Relaxed structures from a DFT study of Co on In's site in InAl7N8 (Cm)

They can include metastable forms and reference structures, such as a clean host or a free molecule. Learned potentials proposed many of the starting structures, and made any amorphous part.

A periodic cell (Al28CoIn3N32, charge +3, atomic moments summing to 2.6 μB), relaxed in r2SCAN with forces of up to 0.10 eV/Å left:
64
Lattice="-5.0701 6.3149 5.4776 5.0701 6.3149 -5.4776 -5.1002 6.3149 -5.4806" pbc="T T T"
Al -0.004 11.089 -8.165
N -0.715 9.515 -7.468
Al -2.607 9.498 -7.327
Al -2.53 12.64 -7.304
N -0.606 12.64 -7.27
Al -2.607 15.781 -7.327
N -3.275 6.325 -5.485
Al -0.054 6.324 -5.471
N 1.88 6.325 -5.465
N -3.161 9.491 -5.469
In -0.011 9.485 -5.484
N 2.134 9.451 -5.463
In -5.098 12.64 -5.48
N -2.985 12.64 -5.474
N -3.161 15.788 -5.469
N -5.651 7.79 -4.562
N -5.652 17.49 -4.563
N -0.731 7.777 -4.501
Al 2.5 7.858 -4.545
Al -2.602 7.951 -4.502
N -5.736 10.9 -4.472
Al -2.547 11.074 -4.519
Al -2.548 14.206 -4.519
N -5.736 14.379 -4.472
N -0.66 11.182 -4.433
N -3.184 4.73 -2.705
Al -0.027 4.777 -2.748
N 1.914 4.771 -2.748
Al -5.075 7.875 -2.687
N -3.184 7.92 -2.705
Al -0.027 7.873 -2.748
N 1.914 7.878 -2.748
Al -5.102 11.037 -2.72
Al 0.022 11.036 -2.713
N -3.163 11.063 -2.703
Al -5.102 14.242 -2.72
N -3.164 14.217 -2.703
N -0.701 6.325 -1.959
N -5.786 9.449 -1.99
Al -7.64 12.639 -1.888
Al -2.497 3.159 -1.829
N -0.577 3.176 -1.831
Al -2.586 6.325 -1.819
Al -2.497 9.491 -1.828
N -0.578 9.474 -1.831
N -5.722 12.64 -1.817
Al -2.628 12.64 -1.797
N -0.584 12.639 -1.748
Co -0.004 0.01 -0.008
Al 0.023 3.173 -0.029
N -3.127 6.325 0.031
In -5.081 9.479 -0.008
N -2.937 9.514 0.015
Al 0.023 9.477 -0.029
Al -5.081 6.324 0.054
Al -2.525 4.733 0.947
Al -2.525 7.917 0.947
Al -2.571 11.107 0.932
N -5.73 7.782 1.044
Al -7.673 11.013 0.975
N -5.801 11.187 0.977
N -3.158 4.749 2.757
Al -5.048 7.928 2.764
N -3.158 7.9 2.757

A periodic cell (Al28CoIn3N32, charge -2, atomic moments summing to 1.9 μB), relaxed in r2SCAN with forces of up to 0.16 eV/Å left:
64
Lattice="-5.0701 6.3149 5.4776 5.0701 6.3149 -5.4776 -5.1002 6.3149 -5.4806" pbc="T T T"
Al -0.036 11.069 -8.246
N -0.726 9.487 -7.44
Al -2.614 9.481 -7.307
Al -2.504 12.63 -7.297
N -0.588 12.63 -7.258
Al -2.614 15.778 -7.307
N -2.97 6.315 -5.452
N -3.154 9.486 -5.452
In 0.002 9.466 -5.479
N 2.118 9.455 -5.469
In -5.082 12.63 -5.478
N -2.966 12.63 -5.458
N -3.154 15.774 -5.452
Al -0.096 6.315 -5.444
N 1.854 6.315 -5.45
Al -5.112 9.376 -5.439
Al -0.027 12.63 -5.414
Al -5.112 15.883 -5.439
N -0.695 7.793 -4.456
N -5.732 7.94 -4.474
Al -2.607 7.859 -4.539
Al 2.598 7.852 -4.539
N -5.737 10.917 -4.488
Al -2.533 11.047 -4.508
Al -2.534 14.212 -4.508
N -5.737 14.343 -4.488
N -5.732 17.319 -4.475
N -0.651 11.153 -4.444
Al -5.106 7.876 -2.768
N -3.186 4.718 -2.696
Al -0.019 4.751 -2.729
N 1.9 4.766 -2.713
N -3.185 7.912 -2.696
Al -0.019 7.879 -2.729
N 1.9 7.864 -2.713
Al -5.119 11.027 -2.731
N -3.202 11.03 -2.709
Al -0.012 11.092 -2.662
Al -5.12 14.232 -2.731
N -3.202 14.23 -2.708
N -0.714 6.315 -1.957
N -5.796 9.457 -1.962
N -0.766 12.629 -1.984
Al -2.5 3.158 -1.825
N -0.583 3.171 -1.817
Al -2.607 6.315 -1.828
Al -2.5 9.472 -1.825
N -0.583 9.459 -1.817
Al -7.67 12.63 -1.774
N -5.694 12.629 -1.839
Al -2.605 12.63 -1.802
N -3.136 6.315 0.036
In -5.068 9.478 -0.001
N -2.952 9.489 0.009
Al -7.677 11.086 0.939
Al -2.472 11.093 0.938
Al -2.515 4.718 0.955
N -5.721 7.791 1.035
Al -2.515 7.912 0.955
N -5.765 11.151 1.021
N -3.16 4.736 2.751
Al -5.082 7.853 2.816
N -3.16 7.894 2.75
Co -5.039 6.316 5.246

A periodic cell (Al56CoIn7N64, atomic moments summing to 3.6 μB), relaxed in r2SCAN:
128
Lattice="-10.1702 -6.3149 -0.003 10.1702 -6.3149 0.003 0.0301 -6.3149 10.9582" pbc="T T T"
In -5.079 -9.468 0.005
N -2.958 -9.485 0.01
Al -0.017 -9.507 0.019
N 1.927 -9.473 0.023
N -8.211 -6.324 0.013
Al -5.111 -6.315 0.033
N -3.154 -6.315 0.029
In 0.001 -6.316 0
N 2.112 -6.317 0.007
Al 5.05 -6.316 0.036
N 6.988 -6.316 0.028
In -5.078 -3.164 0.007
N 1.927 -3.163 0.023
N -2.954 -3.144 0.013
Al -0.017 -3.125 0.019
Co -0.002 -0.005 0.004
Al -2.518 -11.08 0.935
N -0.614 -11.052 0.929
Al 2.495 -11.07 0.948
Al -7.668 -7.886 0.947
Al 7.664 -7.863 0.938
N -0.595 -1.58 0.944
N -0.653 -8.03 1.006
Al -2.531 -7.903 0.953
Al 2.544 -7.896 0.954
N -5.776 -7.771 1.003
N 4.421 -7.783 1.016
N -5.78 -4.861 1.002
N 4.42 -4.848 1.016
Al -2.53 -4.727 0.954
Al 2.544 -4.738 0.955
N -0.652 -4.6 1.008
N -3.167 -11.073 2.749
Al -0.008 -11.062 2.72
Al 5.062 -11.072 2.748
Al -5.107 -7.874 2.747
Al -0.005 -7.918 2.749
N 7.008 -7.872 2.75
Al 10.167 -7.885 2.737
N 1.902 -11.034 2.766
N -8.265 -7.913 2.765
N -3.185 -7.877 2.755
N 1.907 -7.912 2.763
Al 5.084 -7.875 2.751
N -3.186 -4.753 2.755
Al 5.082 -4.755 2.752
Al -0.004 -4.713 2.751
N 1.908 -4.72 2.765
N -0.708 -9.49 3.497
N -5.798 -6.315 3.523
N 4.384 -6.316 3.523
N -0.708 -3.143 3.502
Al -2.599 -9.476 3.641
Al 7.571 -9.47 3.644
Al -2.499 -6.315 3.647
Al -2.489 -12.629 3.651
N -0.572 -12.628 3.664
Al 2.484 -12.63 3.653
Al -7.579 -9.473 3.651
N -5.655 -9.473 3.661
Al 2.59 -9.474 3.652
N 4.515 -9.472 3.662
N -0.575 -6.316 3.662
Al 2.492 -6.316 3.65
N -2.955 -12.629 5.482
Al -0.009 -12.628 5.514
N 1.945 -12.63 5.506
N -8.044 -9.473 5.483
Al -5.091 -9.473 5.514
N -3.135 -9.468 5.501
In 0.01 -9.465 5.471
N 2.125 -9.472 5.483
Al 5.078 -9.471 5.516
N 7.034 -9.475 5.503
In -5.063 -6.315 5.475
N -2.95 -6.314 5.481
Al -0.006 -6.314 5.523
N 1.945 -6.315 5.504
In 5.103 -6.315 5.48
In 0.012 -3.162 5.473
Al -2.525 -14.207 6.433
Al 2.564 -14.21 6.436
Al -2.525 -11.051 6.433
Al 7.652 -11.056 6.442
Al -7.61 -11.049 6.435
Al 2.563 -11.048 6.435
Al -2.518 -7.887 6.44
Al 2.558 -7.896 6.437
N -0.646 -14.096 6.491
N -0.646 -11.16 6.491
N -5.731 -10.937 6.495
N 4.445 -10.937 6.496
N -5.725 -8.007 6.494
N 4.438 -8.007 6.497
N -0.639 -7.769 6.522
N -0.639 -4.856 6.518
N -3.17 -14.224 8.244
Al 0.008 -14.19 8.234
N 1.923 -14.192 8.242
Al 5.099 -14.222 8.241
N -8.245 -11.066 8.244
Al 0.007 -11.066 8.234
N 1.922 -11.068 8.242
Al -5.09 -11.036 8.241
N -3.169 -11.035 8.245
Al 5.099 -11.037 8.24
N -3.15 -7.902 8.249
N 1.921 -7.881 8.245
Al 5.079 -7.909 8.243
Al 0.016 -17.387 8.274
N 7.02 -11.041 8.251
Al 0.011 -7.862 8.281
N -0.695 -12.628 9.002
N -5.771 -9.468 9.007
N 4.397 -9.477 9.008
Al -2.476 -15.786 9.132
N -0.559 -15.78 9.139
Al 2.509 -15.785 9.134
Al -2.582 -12.63 9.132
Al 2.604 -12.63 9.132
N 4.524 -12.629 9.142
Al -2.476 -9.471 9.133
N -0.559 -9.474 9.139
Al 2.507 -9.475 9.133
N -0.649 -6.302 9.145
Al -7.614 -12.634 9.153
N -5.674 -12.63 9.156
Al 7.612 -12.629 9.166

A periodic cell (Al56CoIn7N64, charge +2), relaxed in r2SCAN:
128
Lattice="-10.1702 -6.3149 -0.003 10.1702 -6.3149 0.003 0.0301 -6.3149 10.9582" pbc="T T T"
In -5.082 -9.46 0
N -2.948 -9.494 0.008
N 1.92 -9.468 0.012
N -8.358 -6.314 0.008
Al -5.113 -6.315 0.025
N -3.163 -6.315 0.019
Al 5.018 -6.314 0.027
N 6.967 -6.314 0.02
Co 10.155 -6.315 0.003
In -5.082 -3.169 0
N 1.92 -3.16 0.013
N -2.948 -3.135 0.009
N -0.58 -11.158 0.878
Al -2.576 -11.092 0.927
Al -2.532 -7.903 0.947
Al 7.594 -7.851 0.93
Al -2.531 -4.727 0.947
N -0.581 -1.471 0.877
Al 2.482 -11.022 0.963
N -0.651 -8.047 0.997
Al -7.687 -7.921 0.961
Al 2.542 -7.886 0.953
N -5.811 -7.761 0.987
N 4.419 -7.789 1.008
N -5.811 -4.869 0.985
N 4.419 -4.84 1.009
Al 2.542 -4.742 0.953
N -0.651 -4.584 0.997
N -3.163 -11.075 2.736
Al -5.113 -7.871 2.738
N -3.191 -7.879 2.739
Al -0.002 -7.917 2.743
Al 5.074 -7.873 2.748
N 7.007 -7.869 2.739
Al -5.114 -4.759 2.738
N -3.191 -4.751 2.739
Al 5.074 -4.757 2.748
Al -0.001 -4.713 2.743
Al 0.012 -14.181 2.765
Al 0.012 -11.077 2.764
N 1.9 -11.033 2.763
N -8.271 -7.91 2.76
N 1.906 -7.911 2.757
N 1.907 -4.719 2.757
N -0.713 -9.5 3.471
N -5.8 -6.314 3.512
N 4.378 -6.315 3.515
N -0.713 -3.129 3.47
N -5.658 -9.472 3.648
Al -2.609 -9.473 3.633
Al 7.56 -9.471 3.636
Al -2.51 -6.315 3.64
Al 2.487 -6.315 3.649
Al -2.501 -12.629 3.654
N -0.58 -12.629 3.661
Al 2.494 -12.629 3.658
Al -7.579 -9.481 3.652
Al 2.591 -9.463 3.655
N 4.513 -9.472 3.651
N -0.581 -6.314 3.654
N -2.96 -12.629 5.477
Al -0.01 -12.629 5.518
N 1.939 -12.629 5.499
N -8.053 -9.471 5.476
Al -5.089 -9.467 5.504
N -3.13 -9.469 5.495
In 0.003 -9.463 5.461
N 2.117 -9.472 5.479
Al 5.081 -9.477 5.506
N 7.04 -9.475 5.498
In -5.064 -6.314 5.465
N -2.949 -6.315 5.476
Al -0.002 -6.314 5.517
N 1.942 -6.315 5.503
In 5.098 -6.314 5.474
In 0.003 -3.166 5.461
Al -2.529 -14.204 6.429
Al 2.564 -14.208 6.427
Al -2.529 -11.055 6.43
Al 7.647 -11.058 6.434
Al -7.607 -11.046 6.417
Al 2.564 -11.05 6.428
Al -2.522 -7.885 6.431
Al 2.563 -7.898 6.42
N -0.648 -14.102 6.482
N -0.648 -11.156 6.482
N -5.731 -10.932 6.484
N 4.446 -10.938 6.489
N -5.724 -8.006 6.486
N 4.439 -8.011 6.487
N -0.638 -7.762 6.535
N -0.639 -4.866 6.535
N -3.179 -14.224 8.242
Al 0.01 -14.183 8.221
N 1.922 -14.191 8.235
Al 5.096 -14.218 8.229
N -8.242 -11.058 8.237
Al 0.009 -11.076 8.22
N 1.921 -11.068 8.235
Al -5.097 -11.032 8.23
N -3.179 -11.034 8.243
Al 5.096 -11.039 8.229
N -3.138 -7.896 8.249
N 1.928 -7.886 8.24
Al 5.073 -7.911 8.233
Al 0.041 -17.342 8.263
N 7.031 -11.048 8.252
Al 0.041 -7.916 8.263
N -0.693 -12.63 8.997
N -5.764 -9.463 9
N 4.405 -9.48 9.004
Al -2.481 -15.781 9.122
N -0.561 -15.779 9.133
Al 2.522 -15.772 9.12
Al -7.618 -12.629 9.096
Al -2.58 -12.63 9.12
Al 2.606 -12.629 9.12
N 4.527 -12.629 9.135
Al -2.48 -9.477 9.122
N -0.561 -9.48 9.133
Al 2.521 -9.487 9.12
N -5.7 -12.629 9.161
Al 7.554 -12.629 9.171
N -0.594 -6.314 9.257
Al 0.031 -15.793 10.938
Al 0.03 -9.467 10.938
In 0.029 -12.631 10.953
N 2.143 -12.629 10.955

A periodic cell (Al56CoIn7N64, charge -1, atomic moments summing to 2.7 μB), relaxed in r2SCAN:
128
Lattice="-10.1702 -6.3149 -0.003 10.1702 -6.3149 0.003 0.0301 -6.3149 10.9582" pbc="T T T"
In -5.076 -9.471 0.006
N -2.962 -9.482 0.007
Al -0.024 -9.525 0.036
N 1.931 -9.467 0.024
Co -10.139 -6.316 -0.004
N -8.118 -6.315 0.003
Al -5.125 -6.315 0.035
N -3.157 -6.315 0.029
In 0 -6.315 0.004
N 2.111 -6.315 0.005
Al 5.059 -6.315 0.039
N 6.988 -6.315 0.028
In -5.076 -3.159 0.006
N 1.931 -3.163 0.024
N -2.962 -3.148 0.008
Al -0.023 -3.105 0.036
Al -2.487 -11.08 0.936
Al 2.503 -11.079 0.937
Al -7.667 -7.865 0.935
Al 7.683 -7.865 0.939
N -0.622 -11.015 0.973
N -0.654 -8.023 1.009
Al -2.533 -7.904 0.952
Al 2.542 -7.896 0.952
N -5.762 -7.78 1.012
N 4.419 -7.78 1.019
N -5.762 -4.85 1.012
N 4.419 -4.85 1.02
Al -2.532 -4.726 0.952
Al 2.542 -4.733 0.953
N -0.654 -4.607 1.01
N -0.622 -1.615 0.973
Al -0.007 -11.059 2.715
Al -5.099 -7.875 2.748
Al 10.163 -7.887 2.718
Al -5.1 -4.755 2.748
N -3.17 -11.073 2.754
N 1.912 -11.034 2.769
N -8.259 -7.911 2.766
N -3.177 -7.878 2.762
Al -0.007 -7.921 2.752
N 1.908 -7.912 2.764
Al 5.085 -7.874 2.754
N 7.001 -7.872 2.757
N -3.178 -4.753 2.761
Al 5.085 -4.756 2.754
Al -0.007 -4.71 2.753
N 1.908 -4.718 2.765
N -0.703 -9.485 3.514
N -5.79 -6.315 3.526
N 4.38 -6.315 3.525
N -0.703 -3.146 3.515
Al -7.579 -9.467 3.649
Al -2.591 -9.48 3.644
Al 7.579 -9.465 3.647
Al -2.483 -12.63 3.65
N -0.569 -12.63 3.672
Al 2.485 -12.63 3.65
N -5.654 -9.472 3.663
Al 2.591 -9.478 3.652
N 4.516 -9.472 3.665
Al -2.492 -6.315 3.652
N -0.57 -6.315 3.664
Al 2.489 -6.315 3.651
In -5.064 -12.63 5.476
N -2.952 -12.63 5.485
Al -0.007 -12.63 5.512
N 1.948 -12.63 5.509
N -8.037 -9.471 5.484
Al -5.09 -9.474 5.514
N -3.136 -9.469 5.504
In 0.019 -9.47 5.476
N 2.133 -9.474 5.486
Al 5.081 -9.47 5.517
N 7.035 -9.475 5.507
In -5.059 -6.315 5.479
N -2.946 -6.315 5.486
Al -0.004 -6.315 5.526
N 1.949 -6.315 5.504
In 0.019 -3.161 5.476
Al -2.52 -14.207 6.435
Al 2.566 -14.21 6.438
Al -2.521 -11.052 6.435
Al 7.658 -11.055 6.448
Al -7.609 -11.048 6.439
Al 2.566 -11.049 6.438
Al -2.511 -7.889 6.445
Al 2.561 -7.896 6.442
N -0.642 -14.095 6.494
N -0.643 -11.164 6.494
N -5.727 -10.937 6.493
N 4.447 -10.937 6.497
N -5.724 -8.007 6.495
N 4.442 -8.007 6.496
N -0.634 -7.779 6.511
N -0.634 -4.851 6.512
N -3.165 -14.226 8.243
Al 0.006 -14.195 8.239
N 1.923 -14.19 8.244
Al 5.101 -14.223 8.243
N -8.241 -11.062 8.239
Al 0.006 -11.064 8.239
N 1.923 -11.069 8.243
Al -5.085 -11.036 8.24
N -3.165 -11.033 8.243
Al 5.102 -11.036 8.243
N -3.154 -7.905 8.248
N 1.93 -7.883 8.242
Al 5.085 -7.908 8.242
N 7.016 -11.04 8.252
Al 0.01 -7.85 8.282
Al 0.01 -4.78 8.283
N -0.695 -12.63 9.003
N -5.773 -9.469 9.005
N 4.397 -9.475 9.008
Al -2.47 -15.791 9.135
N -0.556 -15.782 9.141
Al 2.504 -15.788 9.137
N -5.655 -12.629 9.144
Al -2.585 -12.63 9.133
Al 2.607 -12.629 9.134
N 4.524 -12.629 9.143
Al -2.471 -9.468 9.135
N -0.556 -9.477 9.141
Al 2.504 -9.471 9.137
N -0.657 -6.315 9.09
Al -7.606 -12.63 9.163
Al 7.642 -12.63 9.167

A periodic cell (Al56CoIn7N64, charge +1, atomic moments summing to 4.4 μB), relaxed in r2SCAN:
128
Lattice="-10.1702 -6.3149 -0.003 10.1702 -6.3149 0.003 0.0301 -6.3149 10.9582" pbc="T T T"
Co -0.002 -12.629 0.01
In -5.078 -9.464 0.005
N -2.95 -9.487 0.013
Al -0.011 -9.491 0.005
N 1.922 -9.473 0.021
N -8.26 -6.315 0.004
Al -5.103 -6.315 0.031
N -3.152 -6.315 0.027
In 0.004 -6.315 0.001
N 2.115 -6.315 0.006
Al 5.039 -6.315 0.034
N 6.986 -6.314 0.027
In -5.078 -3.166 0.005
N 1.922 -3.156 0.021
N -2.949 -3.142 0.014
Al -0.011 -3.138 0.006
Al -2.543 -11.081 0.936
N -0.601 -11.087 0.924
Al 7.627 -7.862 0.94
N -0.601 -1.541 0.925
Al 2.5 -11.043 0.957
N -0.652 -8.037 1.004
Al -7.67 -7.901 0.955
Al -2.532 -7.9 0.956
Al 2.546 -7.892 0.956
N -5.788 -7.764 0.998
N 4.424 -7.786 1.014
N -5.789 -4.866 0.998
N 4.424 -4.843 1.014
Al -2.531 -4.729 0.956
Al 2.546 -4.738 0.956
N -0.651 -4.593 1.004
Al 0 -14.195 2.75
N -3.162 -11.074 2.746
Al 0 -11.063 2.749
Al -5.11 -7.872 2.747
Al -0.003 -7.915 2.749
N 7.008 -7.87 2.749
Al -0.002 -4.714 2.749
Al 5.06 -11.073 2.75
N 1.9 -11.035 2.763
N -8.27 -7.91 2.761
N -3.19 -7.877 2.752
N 1.907 -7.912 2.762
Al 5.079 -7.875 2.753
N -3.19 -4.752 2.752
Al 5.079 -4.754 2.753
N 1.908 -4.717 2.762
N -0.71 -9.491 3.491
N -5.8 -6.315 3.522
N 4.384 -6.315 3.521
N -0.71 -3.138 3.491
Al -2.603 -9.473 3.641
Al 7.567 -9.471 3.644
Al -2.501 -6.314 3.643
Al 2.492 -6.315 3.648
Al -2.494 -12.629 3.657
N -0.574 -12.629 3.664
Al 2.487 -12.63 3.659
Al -7.577 -9.476 3.651
N -5.654 -9.472 3.659
Al 2.593 -9.468 3.654
N 4.516 -9.472 3.661
N -0.575 -6.314 3.659
N -2.955 -12.63 5.483
Al -0.009 -12.629 5.52
N 1.943 -12.63 5.506
N -8.047 -9.473 5.479
Al -5.09 -9.473 5.514
N -3.133 -9.466 5.5
In 0.01 -9.466 5.471
N 2.123 -9.472 5.481
Al 5.08 -9.471 5.516
N 7.037 -9.478 5.502
In -5.064 -6.315 5.475
N -2.948 -6.314 5.478
Al -0.002 -6.314 5.519
N 1.945 -6.315 5.502
In 5.102 -6.315 5.479
In 0.01 -3.163 5.471
Al -2.527 -14.208 6.432
Al 2.565 -14.211 6.433
Al -2.528 -11.051 6.432
Al 7.651 -11.058 6.439
Al -7.607 -11.048 6.426
Al 2.565 -11.048 6.433
Al -2.519 -7.885 6.436
Al 2.562 -7.897 6.429
N -0.647 -14.099 6.491
N -0.648 -11.159 6.491
N -5.731 -10.937 6.494
N 4.447 -10.936 6.496
N -5.723 -8.008 6.494
N 4.439 -8.007 6.497
N -0.637 -7.766 6.526
N -0.638 -4.862 6.526
N -3.17 -14.223 8.245
Al 0.011 -14.186 8.231
N 1.925 -14.191 8.241
Al 5.1 -14.221 8.239
N -8.245 -11.063 8.242
Al 0.011 -11.072 8.231
N 1.924 -11.068 8.241
Al -5.089 -11.033 8.238
N -3.17 -11.035 8.245
Al 5.099 -11.037 8.239
N 1.925 -7.881 8.245
Al 5.081 -7.911 8.241
Al 0.024 -17.37 8.268
N 7.029 -11.044 8.254
N -3.141 -7.899 8.251
Al 0.024 -7.888 8.268
N -0.692 -12.629 9.003
N -5.768 -9.467 9.007
N 4.402 -9.477 9.01
Al -2.479 -15.783 9.131
N -0.56 -15.783 9.14
Al 2.515 -15.778 9.129
Al -7.606 -12.629 9.122
Al -2.579 -12.629 9.129
Al 2.607 -12.629 9.13
N 4.528 -12.629 9.142
Al -2.479 -9.476 9.131
N -0.56 -9.475 9.14
Al 2.515 -9.481 9.128
N -5.681 -12.629 9.16
Al 7.59 -12.629 9.167
N -0.623 -6.314 9.181

A periodic cell (Al28CoIn3N32, net moment 4 μB), relaxed in HSE06:
64
Lattice="-5.0701 6.3149 5.4776 5.0701 6.3149 -5.4776 -5.1002 6.3149 -5.4806" pbc="T T T"
Al -0.026 11.059 -8.222
N -0.722 9.492 -7.448
Al -2.616 9.482 -7.313
Al -2.518 12.63 -7.308
N -0.595 12.631 -7.287
Al -2.618 15.777 -7.315
Co -5.096 6.311 -5.474
N -3.136 6.307 -5.465
N 1.893 6.313 -5.452
Al -5.108 9.446 -5.459
N -3.16 9.479 -5.457
In -0.01 9.478 -5.478
N 2.108 9.461 -5.466
In -5.09 12.63 -5.483
N -2.981 12.629 -5.474
Al -5.106 15.812 -5.459
N -3.159 15.776 -5.458
Al -0.048 6.314 -5.447
Al -0.028 12.632 -5.427
N -5.704 7.892 -4.554
N -0.703 7.782 -4.484
Al -2.595 7.878 -4.533
Al 2.558 7.87 -4.544
N -5.744 10.922 -4.473
Al -2.545 11.055 -4.518
Al -2.543 14.202 -4.518
N -5.742 14.337 -4.472
N -5.684 17.365 -4.54
N -0.66 11.169 -4.436
Al -5.101 7.883 -2.756
N -3.186 4.717 -2.71
Al -0.021 4.757 -2.741
N 1.91 4.758 -2.736
N -3.19 7.911 -2.711
Al -0.025 7.875 -2.74
N 1.905 7.871 -2.735
Al -5.106 11.032 -2.722
N -3.179 11.044 -2.705
Al -0.013 11.083 -2.678
Al -5.105 14.227 -2.72
N -3.178 14.217 -2.705
N -0.71 6.316 -1.959
N -5.794 9.45 -1.977
Al -2.5 3.158 -1.824
N -0.578 3.167 -1.821
Al -2.603 6.315 -1.827
Al -2.501 9.471 -1.827
N -0.579 9.467 -1.821
Al -7.634 12.626 -1.81
N -5.699 12.629 -1.813
Al -2.584 12.63 -1.799
N -0.671 12.642 -1.809
N -3.141 6.316 0.032
In -5.075 9.468 -0.008
N -2.956 9.486 0.012
Al -7.66 11.058 0.946
Al -2.501 11.076 0.933
Al -2.528 4.727 0.959
N -5.729 7.782 1.037
Al -2.526 7.903 0.96
N -5.77 11.159 0.993
N -3.17 4.747 2.766
Al -5.079 7.872 2.793
N -3.166 7.882 2.768

A periodic cell (Al28CoIn3N32, charge -1, net moment 3 μB), relaxed in HSE06 with forces of up to 0.16 eV/Å left:
64
Lattice="-5.0701 6.3149 5.4776 5.0701 6.3149 -5.4776 -5.1002 6.3149 -5.4806" pbc="T T T"
Al -0.038 11.057 -8.241
N -0.724 9.486 -7.443
Al -2.619 9.482 -7.313
Al -2.511 12.63 -7.305
N -0.592 12.63 -7.275
Al -2.618 15.778 -7.314
N -3.046 6.315 -5.478
N 1.88 6.315 -5.453
N -3.159 9.484 -5.458
In -0.003 9.472 -5.482
N 2.109 9.462 -5.472
In -5.086 12.63 -5.485
N -2.976 12.63 -5.468
N -3.159 15.776 -5.458
Al -0.063 6.315 -5.449
Al -5.117 9.421 -5.444
Al -0.03 12.63 -5.425
Al -5.116 15.838 -5.444
N -0.695 7.789 -4.474
N -5.725 7.936 -4.507
Al -2.597 7.867 -4.545
Al 2.579 7.866 -4.542
N -5.741 10.927 -4.48
Al -2.539 11.051 -4.516
Al -2.54 14.209 -4.516
N -5.741 14.332 -4.479
N -5.725 17.323 -4.507
N -0.656 11.159 -4.445
Al -5.108 7.887 -2.764
N -3.187 4.719 -2.709
Al -0.023 4.753 -2.737
N 1.9 4.763 -2.724
N -3.188 7.91 -2.71
Al -0.023 7.877 -2.737
N 1.9 7.867 -2.725
Al -5.107 11.031 -2.726
N -3.185 11.038 -2.708
Al -0.019 11.094 -2.674
Al -5.108 14.228 -2.726
N -3.185 14.221 -2.708
N -0.715 6.315 -1.958
N -5.794 9.458 -1.965
N -0.694 12.629 -1.877
Al -2.501 3.16 -1.83
N -0.58 3.166 -1.819
Al -2.61 6.315 -1.828
Al -2.501 9.469 -1.829
N -0.58 9.464 -1.819
Al -7.633 12.63 -1.801
N -5.688 12.629 -1.829
Al -2.568 12.63 -1.8
N -3.141 6.315 0.035
In -5.073 9.473 -0.005
N -2.961 9.483 0.006
Co -10.145 12.63 -0.004
Al -7.667 11.078 0.933
Al -2.491 11.078 0.936
Al -2.524 4.723 0.957
N -5.727 7.786 1.032
Al -2.525 7.907 0.957
N -5.765 11.156 1.004
N -3.167 4.744 2.759
Al -5.09 7.85 2.804
N -3.167 7.886 2.759

A periodic cell (Al28CoIn3N32, charge +4), relaxed in HSE06 with forces of up to 0.23 eV/Å left:
64
Lattice="-5.0701 6.3149 5.4776 5.0701 6.3149 -5.4776 -5.1002 6.3149 -5.4806" pbc="T T T"
N -0.832 11.888 -9.767
N -0.833 13.33 -9.766
Al 0.011 11.146 -8.084
N -0.697 9.538 -7.492
Al -2.574 9.504 -7.365
Al -2.577 15.759 -7.362
Al -2.532 12.629 -7.261
N -0.6 12.63 -7.131
N 2.147 9.408 -5.455
N -3.146 9.497 -5.483
In -0.004 9.489 -5.495
In -5.103 12.635 -5.473
N -3.147 15.763 -5.482
N -3.001 12.631 -5.444
N -0.74 7.781 -4.529
Al 2.387 7.796 -4.544
Al -2.597 7.947 -4.52
N -5.731 10.887 -4.482
Al -2.512 11.086 -4.496
Al -2.512 14.177 -4.497
N -5.732 14.381 -4.48
N -0.639 11.158 -4.393
Al -0.042 4.801 -2.79
Al -0.044 7.834 -2.786
N -3.192 4.723 -2.721
N 1.888 4.777 -2.734
N -3.193 7.906 -2.724
N 1.887 7.855 -2.731
Al -5.087 11.007 -2.733
N -3.159 11.048 -2.702
Al 0.047 10.991 -2.695
N -3.156 14.212 -2.701
Al -5.086 14.255 -2.731
Al -5.057 7.8 -2.593
N -0.714 6.316 -1.954
N -5.769 9.408 -2.018
N -0.582 3.197 -1.85
Al -7.603 12.632 -1.941
N -5.713 12.631 -1.864
Al -2.508 3.15 -1.823
Al -2.586 6.313 -1.816
N -0.583 9.437 -1.848
Al -2.509 9.482 -1.823
Al -2.7 12.629 -1.797
N -0.548 12.633 -1.705
Al 0.135 3.437 -0.181
Al 0.13 9.211 -0.175
N -3.105 6.316 0.045
In -5.075 9.463 -0.017
N -2.927 9.535 0.019
N -8.308 12.623 -0.018
Al -5.192 12.63 -0.028
N -3.292 12.63 -0.023
Al -5.054 6.316 0.134
Al -2.52 4.703 0.94
Al -2.52 7.93 0.938
Al -2.666 11.148 0.929
N -5.812 11.167 0.948
Al -7.671 10.999 0.959
N -5.708 7.79 1.082
N -3.141 7.904 2.749
N -3.142 4.729 2.75
Al -5.021 7.959 2.777
Co -4.926 6.367 5.314
